DFT results

amorphous InGaZnO4 with a surface OH density of 6.9 nm⁻², band of the O-H stretch of weakly hydrogen-bonded OH bonded to Ga and W (one mode per cell) at the reacting site before the step O-H* + O-WF5* → (O)2WF4* + HF (earlier: WF6 binds at O-H and loses F as HF), 1.2 nm² supercell / PBEsol (remark: one small patch, and a learned potential made the glass) / average length of the stretching bonds 0.983 Å
shorted capacitor of polar (Pca21) Hf0.5Zr0.5O2 (001) on Ti-ended TiN(111) and under Ta(110), 8 cation planes thick, ordered alloy, rock-salt TiN and bcc Ta strained to fit the film, abrupt single-domain model, polarization counted from cubic fluorite, polarized away from the top interface, at the interface that the polarization points away from / r2SCAN+rVV10 (remark: not checked against measurements; the film became distorted at an interface) / surface density of contacts between the film's Zr and the electrode's Ta 12.6 per nm² / minimum d(Zr–Ta) across the interface (film Zr, electrode Ta) 3.07 Å / average contact length d_avg from zirconium in the film to tantalum in the electrode 3.37 Å
clean (110) surface of tantalum, surface Ta atom (bonded to H and 10 Ta; 0.1 Å above the adsorbate-free surface's top heavy atom) beside reacted AlMe2Cl (split into C2H5Al (on Ta), H (on Ta) and Cl (on Ta)), adsorption density 0.81 nm⁻² / r2SCAN ΔSCF on r2SCAN+rVV10 geometries (remark: its lab check passed, but had no case like this; other products may be lower) / Ta 4f7/2 core-level binding energy (CLBE, Fermi-level reference, aligned to one measured peak) 22.20 eV / Ta 4f7/2 chemical shift referenced to the substrate's own Ta 4f7/2 line 0.64 eV / initial-state part of BE(Ta 4f7/2) − BE(substrate Ta 4f7/2) 0.76 eV / core-hole screening contribution to the Ta 4f7/2 BE shift relative to the substrate signal -0.12 eV
the aqueous reaction Si(NH2)3(NHSi(OH)3) + H2O → Si(NH2)4 + Si(OH)4, undissociated molecules at 1 mol/L in pure water, no explicit solvent / ωB97M-V/C-PCM//B3LYP-D4 (remark: checked against only a few measurements) / ΔG_rxn at 25 °C -38.9 kJ/mol
[CH3][N]1[SiH]2[N]([CH3])[C]12[CH3] adsorbed on Ni/Si-terminated NiSi(010) (axes b < a < c) / rev-vdW-DF2 (remark: this method missed its lab check on binding energies; a pose with a barely broken bond is lower; some starts fell apart, so it may be short-lived) / ΔG_ads (harmonic approximation, 200 °C, 10 Pa) -1.56 eV / ΔG_ads (harmonic approximation, 300 °C, 10 Pa) -1.20 eV / ΔG_ads (harmonic approximation, 400 °C, 10 Pa) -0.86 eV
hydroxylated bixbyite In2O3(111) with 3.4 bridging OH/nm², reaction O-H* + AlCl3 → O-AlCl2* + HCl (first ligand exchange), surface cell area 1.78 nm² / ωB97M-V//r2SCAN+rVV10 (remark: not checked against measurements) / precursor-state adsorption energy before reaction (negative = bound) -3.27 eV / reaction energy from separated reactants to separated products -1.74 eV / reaction energy at the most stable site found, from separated reactants to separated products -1.91 eV / energy change from separated reactants to products still adsorbed on the surface -2.09 eV / product desorption energy 0.35 eV
an O vacancy near the interface of SiO2 on the polar faces of GaN, 1.1 Å into the amorphous SiO2 from interface 2, the N face, (000-1), of GaN against SiO2, total charge 0, reaction: Si-Si + a free H atom → Si• + H-Si, or a bridge of H / r2SCAN (remark: one path at one site in one model; not checked against measurements) / activation energy of the forward reaction 0.47 eV / E_a,rev 1.66 eV / energy change of the reaction (products minus reactants) -1.19 eV
the gas-phase ligand exchange HfH(CH3O)3 + SiH4 → HfH2(CH3O)2 + SiH3OCH3 / transition-state theory with Eckart tunneling on PBE0-D3(BJ)//ωB97X-D3(BJ) (remark: not checked against measurements) / log₁₀[k_∞(100 °C)/(cm³ molec⁻¹ s⁻¹)] -21.9 / log₁₀[k_∞(200 °C)/(cm³ molec⁻¹ s⁻¹)] -19.0 / log₁₀[k_∞(300 °C)/(cm³ molec⁻¹ s⁻¹)] -17.8 / log₁₀[k_∞(400 °C)/(cm³ molec⁻¹ s⁻¹)] -17.1
β-Ga2O3 [C2/m], pair made of a germanium atom occupying a gallium lattice site and an iron atom occupying a gallium lattice site, charge +1, spin 5/2, on the Ga site with 4 O at a mean 1.84 Å and the Ga site with 6 O at a mean 2.00 Å, about C1 symmetry, nucleus: Fe with 6 O at 1.93 to 2.22 Å, part of the defect and with the most spin / r2SCAN on HSE06 geometries / Voronoi atomic spin population ρ 4.195 electrons
single Bi adatom on θ-TaN(0001), with a full layer of NH in the places of the next N / rev-vdW-DF2 (remark: the same calculation in r2SCAN+rVV10 missed its lab check on metal adatoms; it has partly or wholly broken a bond of the surface; an idealized termination) / adsorption energy relative to the free atom (negative = bound) -1.016 eV
O-site-doped In2O3 (Ia-3) with [I]/([I] + [O]) = 2.08% (9.5×10²⁰ cm⁻³), without spin-orbit coupling, periodic arrangement of neutral dopant atoms, undoped bulk r2SCAN cell dimensions / HSE06 on r2SCAN geometries (remark: not checked against measurements) / E_F relative to the CB edge (undoped host, rigid bands, equal number of added electrons) 1.201 eV / DOS at the Fermi level in the rigid-band approximation (undoped host, same electron density) 1.5e+21 per eV per cm³
nitrogen vacancy (V_N) in the vicinity of the Al2O3/Al0.25Ga0.75N(0001) interface, 0.9 Å into the Al0.25Ga0.75N from interface 2, the N face, (000-1), of Al0.25Ga0.75N against Al2O3, total charge +2, reaction: H in the N vacancy → the vacancy + H on a nearby anion / r2SCAN (remark: one path at one site in one model; the products have a lower arrangement; not checked against measurements) / E_a,rev 0.27 eV / energy change of the reaction (products minus reactants) 1.70 eV
diamond cubic Si [Fd-3m], pair made of gallium at a substitutional site and aluminum at a substitutional site, spin state with total moment 0 μB for defect charge 0 and 1 μB for defect charge -1 / DD-r2SCAN / generalised configuration coordinate offset ΔQ between the 0 and -1 charge states 1.80 amu^½ Å / maximum displacement of any atom between the q = 0 and q = -1 geometries 0.18 Å
HF-modified Ge(100) (0.8 HF nm⁻² added to the bare p(2×2) buckled-dimer surface), recoil ejection of F from the surface, single trajectory, topmost F bonded to 1 surface Ge atom and given 5.239 eV of kinetic energy along the outward normal, 1.28 nm² supercell, T = 0 K / r2SCAN molecular dynamics / maximum restoring force F_max on F 3.09 eV/Å / upward displacement of the F atom at maximum force 0.45 Å / exit angle relative to the surface normal as the fluorine breaks free 14 deg / in-plane kinetic energy of F on leaving the surface 0.05 eV / slab kinetic energy as the F atom clears the surface 0.10 eV / maximum atomic displacement in the slab as the F atom clears the surface 0.31 Å
reaction RuCp2* → Ru(cyclo[CCHCHCHCH])(Cp)* + H* on Ru(10-15) precovered with 8.9 O per nm², 1.69 nm² surface supercell / RPBE//rev-vdW-DF2 (remark: the layer rearranges into a higher form than its reference, and a lower one may exist; an adsorbate's ring lies on the surface, and has nearly left its metal; the layer has a lower arrangement that the search missed; the search may have missed a lower arrangement of the layer; the reactant is unbound in this method, so this means little) / E_a from the adsorbed reactant 0.90 eV
BP [F-43m], In_B substitutional defect at a 30° Shockley partial with B core, Burgers vector 1/6⟨112⟩, line along ⟨110⟩, glide plane (111), core structure: glide set, with its core atoms paired along the line, one defect per 12.8 Å of line / r2SCAN / shortest interatomic distance from In in the bulk crystal (charge state 0) 2.32 Å / net charge on the indium atom from Löwdin population analysis, for the bulk defect with total charge 0 0.24 e / V_rel in bulk (charge state 0) 22.2 Å3
the product complex of the gas-phase reaction CoCp2 + SiF(OSiH3)3 → CoCpF + Si(OSiH3)3(cyclo[CHCHCHCHCH]), doublet; second reactant: a molecular model of a fluoride; surface modeled: silica / r2SCAN-D4//ωB97X-D3(BJ) (remark: not checked against measurements) / enthalpy minus the summed enthalpies of the isolated reactants, all at 298 K 126.1 kJ/mol
wurtzite AlN with Gd replacing Al at the 180° domain wall on (10-10), inversion domain boundary of zigzag IDB* type, charge state 0, wall area per defect 185 Å², wall advancing as a flat plane / HSE06 on r2SCAN+rVV10 geometries (remark: not checked against measurements) / energy barrier for the DW to step through the point defect, easy direction of motion 5.893 eV / ΔE‡ of the domain-wall step through the defect, harder direction 6.043 eV / overall energy barrier for the domain wall to pass the defect, easier direction 5.995 eV / E_a for domain-wall motion past the defect (overall, hard direction) 6.043 eV / E_b of the pristine domain wall (same wall area) 5.947 eV
one Ir atom filling a monovacancy 3.7 Å beneath the Rh(100) surface / rev-vdW-DF2 (remark: this method missed its lab check on pure metals) / reaction energy ΔE for host + Ir(s) → Ir-substituted host + Rh(s) -0.07 eV
HfZrO4 (hafnium zirconium oxide) [Pc], lanthanum atom occupying a hafnium lattice site, spin state with total moment 3 μB for defect charge +2 and 2 μB for defect charge +1 / DD-r2SCAN + one-dimensional multiphonon theory with HSE06 coupling (remark: the same atoms are lower as another defect; the spin is unsure; the host also self-traps holes; from an extrapolated curve; such values missed their lab check badly, and real capture can be far faster) / direct multiphonon-emission cross section for valence-band hole capture at 300 K, q = +1 1.9e-16 cm²
clean (110) surface of molybdenum, Cl atom (bonded to Si) of intact adsorbed SiMeCl3, adsorption density 0.89 nm⁻² / PBEsol ΔSCF on r2SCAN+rVV10 geometries (remark: not checked against measurements; at best metastable, as a reacted form is lower; the hole is probably overscreened in this small cell; a charge-transfer final state, so the main line may lie higher) / core-level Cl 2p3/2 binding-energy shift (relative to Cl bonded to Si in gaseous SiMeCl3, after adding the adsorbate-free surface's work function) -0.83 eV
ZrCl4 adsorbed on bare Au(111), coverage 0.86 per nm², intact / r2SCAN+rVV10 (remark: the real surface's reconstruction is left out) / Q_Bader(adsorbate), net 0.01 e / ΔΦ_ads 0.54 eV
4H-SiC, pair made of a vanadium atom occupying a silicon lattice site and a scandium atom occupying a silicon lattice site, 4H polytype, charge +1, spin 1/2, on the quasi-cubic site of Si and the quasi-cubic site of Si, about C1 symmetry, nucleus: C with 3 Si at 1.86 to 1.88 Å and 1 Sc at 2.17 Å, with the most spin / HSE06 / ¹³C hyperfine tensor eigenvalue with the smallest absolute value 4.79 MHz / A(¹³C) principal value (second largest in magnitude) 4.87 MHz / ¹³C hyperfine tensor eigenvalue with the largest absolute value 164 MHz / core-polarization contribution to the ¹³C isotropic hyperfine coupling constant -61.2 MHz
bare W(110), N atom (bonded to 2 C and Zr) of intact adsorbed Zr(NMe2)4, coverage 0.88 per nm² / r2SCAN on r2SCAN+rVV10 geometries (remark: at best metastable, as a reacted form is lower) / Q_Bader of N (ground state) -1.27 e